Q: What does HSE06 hybrid DFT give for Ti3WAu2 (space group #123)?
A: The calculated band-gap energy is 0.0 eV.

Q: What does PET-OMat-S (machine-learned potential) give for LaCo2Al (space group #166)?
A: The Voigt–Reuss–Hill shear modulus is 32.37 GPa, the Young's modulus E in the Hill approximation is 84.98 GPa, the elastic stiffness constant C11 is 153.3 GPa, the elastic stiffness constant C12 is 78.35 GPa, the elastic stiffness constant C13 is 36.35 GPa and the elastic stiffness constant C33 is 101.9 GPa.

Q: What does r2SCAN meta-GGA give for Au2Sb (space group #225)?
A: The crystallographic density D_x is 12.41 g/cm^3, the mean nearest-neighbour (NN) spacing is 2.819 Å, the cell parameter a is 6.511 Å and the average Au-site bond length (4 nearest neighbors) is 2.819 Å.

Q: What does r2SCAN meta-GGA give for Ga2AlPAs2 (space group I-4m2) (+0.8% biaxial strain in the (001) plane) (remark: without LO-TO splitting)?
A: The top zone-centre optical mode is 391 cm⁻¹.

Q: What does DFT (PBEsol) give for ordered La2PtSi0.5Ge2.5 (space group #42)?
A: The N(E) within ~0.4 eV of E_F is 0.475 states/eV per atom, the Voigt–Reuss–Hill shear modulus is 51.72 GPa, the Young's modulus E in the Hill approximation is 130.6 GPa, the frequency of the highest optical mode at Γ in the computed cell is 355.8 cm⁻¹, the E_mix (ref. La2PtGe3 and La2PtSi3, both Pmm2) is 0.785 meV atom⁻¹ and the Hill-averaged Poisson ratio is 0.263.

Q: What does BEEF-vdW give for Ba2SrWO6 (space group Fm-3m)?
A: The calculated minimum direct energy gap is 2.886 eV.

Q: What does MACE-MPA-0+D3(BJ) (machine-learned potential) give for Bi2SO6 (space group #68)?
A: The ΔE_f is -1.6 eV atom⁻¹.

Task: estimate the DFT (PBEsol) result for YAu5 (space group #189).
Answer: ρλ along the c-axis 10.01 10⁻¹⁶ Ω m², Hill-averaged Poisson ratio 0.411, speed of sound (longitudinal, polycrystalline) 3.265 km s⁻¹, speed of sound (shear waves, polycrystal) 1.270 km s⁻¹ and Debye temperature (elastic) 162.3 K